We ran HSE06 on r²SCAN geometries on an O atom (bonded to 1 In and 2 Zn; 3.24 Å from the defect) at an O vacancy with one H 4.4 Å away (charge -1; as H on metal; the missing O was bonded to 2 In and 2 Zn; the metals nearest to the vacant site are In at 1.8 Å, In at 2.0 Å, Zn at 2.2 Å, Zn at 3.2 Å and In at 3.5 Å) in amorphous indium zinc oxide with an atomic In:Zn ratio of 2:1 (remark: such values missed their lab check; a learned potential made the glass; the structure isn't a minimum in HSE06; it may ionize in a larger cell; metals trap two of the electrons, and in HSE06 such forms are almost never as stable as charge +1) and found that its ¹⁷O quadrupole coupling C_Q (eQV_zz/h) is 5.01 MHz. When an O atom (bonded to 2 In and 1 Ga; 2.56 Å from the defect) at an O vacancy holding two H (charge +2; as one H on metal and a hydroxyl; the missing O was bonded to 4 In; nearest metals In at 2.1 Å, In at 2.3 Å, In at 2.3 Å, In at 2.6 Å and Ga at 3.5 Å) in amorphous In-Ga-Zn oxide (In:Ga:Zn = 3:1:2) is calculated with r²SCAN (remark: such values missed their lab check; a learned potential made the glass), the ¹⁷O quadrupole coupling C_Q (eQV_zz/h) is 5.26 MHz and the electric field gradient asymmetry parameter is 0.47. We ran r²SCAN on an O atom (bonded to 2 In and 1 Ga; 3.12 Å from the defect) at an O vacancy (charge 0; the missing O was bonded to 1 In and 2 Ga; nearest metals Ga at 1.5 Å, Ga at 1.7 Å, In at 2.2 Å, Ga at 3.5 Å and Ga at 3.6 Å) in amorphous In-Ga oxide (In:Ga = 1:5) (remark: such values missed their lab check; a learned potential made the glass) and found that its ¹⁷O quadrupole coupling C_Q (eQV_zz/h) is -3.20 MHz and its electric field gradient asymmetry parameter is 0.70. We ran LAK on r²SCAN geometries on an O atom (bonded to 2 In, 1 Ga and 1 Zn; 2.86 Å from the defect) at an O vacancy (charge +2; the missing O was bonded to 2 In, 1 Ga and 1 Zn; nearest metals In at 2.4 Å, In at 2.5 Å, Ga at 2.6 Å, Zn at 2.9 Å and Zn at 3.0 Å) in amorphous indium gallium zinc oxide with an atomic ratio of In:Ga:Zn = 3:2:1 (remark: such values missed their lab check; a learned potential made the glass) and found that its ¹⁷O quadrupole coupling C_Q (eQV_zz/h) is -2.09 MHz. We ran HSE06 on r²SCAN geometries on an O atom (bonded to 2 In and 2 Zn; 2.67 Å from the defect) at interstitial H (charge -1; as H on metal; nearest metals Zn at 1.7 Å, In at 2.0 Å, Zn at 2.7 Å, In at 2.8 Å and Zn at 2.9 Å) in amorphous indium zinc oxide with an atomic In:Zn ratio of 1:2 (remark: such values missed their lab check; a learned potential made the glass; usually not the lowest form at this charge; includes a lasting rearrangement of the glass) and found that its ¹⁷O quadrupole coupling C_Q (eQV_zz/h) is -4.21 MHz. We ran r²SCAN on an O atom (bonded to 2 In and 1 Ga; 3.29 Å from the defect) at an O vacancy holding one H (charge -1; as H on metal; the missing O was bonded to 2 In and 2 Ga; nearest metals In at 1.6 Å, In at 2.1 Å, Ga at 2.2 Å, Ga at 2.3 Å and Zn at 3.4 Å) in amorphous indium gallium zinc oxide with an atomic ratio of In:Ga:Zn = 2:3:1 (remark: such values missed their lab check; a learned potential made the glass; metals trap two of the electrons, and in HSE06 such forms are almost never as stable as charge +1) and found that its ¹⁷O quadrupole coupling C_Q (eQV_zz/h) is 3.95 MHz and its electric field gradient asymmetry parameter is 0.42. We ran LAK on r²SCAN geometries on an O atom (bonded to 3 Ga; 3.60 Å from the defect) at interstitial H (charge +1; as a hydroxyl; nearest metals Ga at 2.5 Å, Ga at 2.6 Å, Ga at 2.6 Å, Ga at 2.7 Å and Ga at 3.3 Å) in amorphous gallium zinc oxide with an atomic Ga:Zn ratio of 5:1 (remark: such values missed their lab check; a learned potential made the glass; includes a lasting rearrangement of the glass) and found that its ¹⁷O quadrupole coupling C_Q (eQV_zz/h) is -4.48 MHz. When an O atom (bonded to 2 In, 1 Ga and 1 Zn; 2.45 Å from the defect) at an O vacancy (charge +2; the missing O was bonded to 4 In; nearest metals In at 2.0 Å, In at 2.6 Å, In at 2.6 Å, In at 2.7 Å and In at 3.6 Å) in amorphous indium gallium zinc oxide with an atomic ratio of In:Ga:Zn = 4:1:1 is calculated with r²SCAN (remark: such values missed their lab check; a learned potential made the glass; includes a lasting rearrangement of the glass), the ¹⁷O quadrupole coupling C_Q (eQV_zz/h) is 4.53 MHz and the electric field gradient asymmetry parameter is 0.13.